Q: What does PBEsol on HSE06 geometries give for a Zr_Hf-N_i pair in monoclinic hafnia [P21/c, no. 14] (charge 0, spin 1/2, about C1 symmetry, nucleus: Hf with 7 O at 2.07 to 2.29 Å and 1 N at 2.21 Å, 2.21 Å from the atom with the most spin) (remark: this charge is never the stable one)?
A: The integrated spin magnetization in the atom's Voronoi volume is -0.006 electrons.